crystal & space group & case & theory & remark & result \\
\hline
monoclinic (P21/c) HfO2 with Sn on 6.25% of the cation sites & - & clamped to the polar phase's (001) plane at +2% biaxial strain, in its own lowest orientation, one quasi-random Hf30Sn2O64 cell & r2SCAN+rVV10 & - & mean Bader charge of Hf 2.73 e \\
slab model of the orthorhombic Pca21 Hf0.5Zr0.5O2 (100) surface (free-standing, 6 cation layers) & - & peroxide-forming O adatoms at a coverage of 2 per 26 Å² on each side, polar axis along [001], Hf and Zr on alternating planes & r2SCAN on r2SCAN+rVV10 geometries & not checked against measurements; the bare film is only metastable & energy change from the bare film (per O added as a peroxide, taking up O2, negative if favorable) 0.413 eV \\
α-quartz SiO2 & P3_221, #154 & magnesium–hafnium complex (MgSi–HfSi), charge -1, spin 1/2, about C1 symmetry, nucleus: Hf with 5 O at 1.92 to 2.39 Å, part of the defect, 2.01 Å from the atom with the most spin & r2SCAN on HSE06 geometries & HSE06, which gave the structure, may spread the hole too far; the isotropic part lacks core polarization & isotropic ¹⁷⁷Hf hyperfine coupling a -16.7 MHz; axial ¹⁷⁷Hf hyperfine coupling b (A∥ = a + 2b) 5.64 MHz \\
TiSi & Pnma & V on Si's site, rich limits set by the pure elements or spontaneous vacancies, ignoring other compounds & RPBE on r2SCAN geometries & not checked against measurements & solution energy (Ti-rich, V from bulk V) 0.94 eV; solution energy (Si-rich, V from bulk V) 2.41 eV \\